First-principles data

| crystal | space group | system | functional | remark | result |
|---|---|---|---|---|---|
| Hf2SnPtSe8 | P2/m | +1.2% uniaxial strain along [100] | vdW-DF-cx | - | mean density of states in a window of roughly ±0.4 eV centred on EF 0.269 states/eV per atom |
| Hf2CuSn | P4/mmm | - | r2SCAN meta-GGA | - | in-plane ρ0 × λ (⊥ c) 10.54 10⁻¹⁶ Ω m²; out-of-plane (c-axis) ρλ product 13.16 10⁻¹⁶ Ω m² |
| Al₃N₂P | P31m | - | r2SCAN meta-GGA | - | lowest zone-centre optic mode frequency (negative when imaginary) 179.1 1/cm; lattice thermal conductivity at 300 K, averaged over x, y and z 39.19 W/(m·K); lattice thermal conductivity perpendicular to the c axis at 300 K 37.58 W/(m·K); c-axis component of the lattice thermal conductivity tensor at 300 K 42.41 W/(m·K); isotopically pure lattice thermal conductivity κ_pure at 300 K, averaged over x, y and z 39.20 W/(m·K) |
| As₄Ca₃Ga₂ | C2/c | - | PET-OMat-S (machine-learned potential) | - | volume 25 A^3/atom |
| CuFe₃ | I4/mmm | - | DFT (PBEsol) | without LO-TO splitting | highest Γ-point phonon frequency 314 1/cm |
| AlCaCu | P6̄2m | - | DFT-LDA | - | mean density of states in a window of roughly ±0.2 eV centred on EF 0.574 states/eV per atom |
| Pt₂S₂Te₄Zr | P3m1 | under biaxial strain of +0.75% in the (0001) plane | BEEF-vdW | - | calculated energy gap 0.0 eV |
| AlAu₂Mg | P6₃/mmc | - | DFT (PBEsol) | - | elastic constant C33 170.2 GPa; elastic constant C44 43.01 GPa; isotropic Poisson ratio (VRH) 0.315; aggregate compressional wave velocity VP 4.111 km s⁻¹; speed of sound (shear waves, polycrystal) 2.136 km s⁻¹; Debye temperature from elastic constants 273.3 K |
| BC₄CuN₄ | P4̄3m | [001] axis strained by -4.5%, remaining dimensions unchanged | GW (G0W0 from LDA) | - | calculated energy gap 5.2 eV |
| HgSe₂Sn | P6₃mc | - | HSE06 hybrid DFT | - | calculated energy gap 0.6 eV |
| BrClCuLi₄N | Imm2 | - | DFT-LDA | - | formation enthalpy -1.2 eV atom⁻¹ |
| AuLi₂Si | F4̄3m | - | CHGNet 0.3.0 (machine-learned potential) | - | volume 14 A^3/atom |
| CuHfNi₄ | F4̄3m | - | HISS+SOC | - | calculated energy gap 0.0 eV |
| AuNb₆Rh | Pm3̄ | - | DFT-LDA | - | volume 17 A^3/atom |
| Be₂N₃SbSi₂ | C2 | - | PET-OMAD-S (machine-learned potential) | - | Voigt–Reuss–Hill shear modulus 53.76 GPa; Young's modulus (Voigt–Reuss–Hill average) 134.2 GPa; isotropic Poisson ratio (VRH) 0.248; aggregate compressional wave velocity VP 6.646 km s⁻¹; speed of sound (shear waves, polycrystal) 3.849 km s⁻¹; Debye temperature from elastic constants 532.6 K |
| Co2TiSi2 | I4/mmm | - | HSE12s | without LO-TO splitting | highest Γ-point phonon frequency 568 1/cm |